DFT results

Within HSE06 hybrid DFT, a vacancy–hydrogen defect pair (V(O)–H(i)) in corundum (alumina) (charge state 0, total spin 1/2, approximate point group C1) (remark: this charge is never the stable one) is found to have a total aluminum spin population of 0.50 electrons, a total hydrogen spin population of 0.23 electrons and a total oxygen spin population of 0.27 electrons.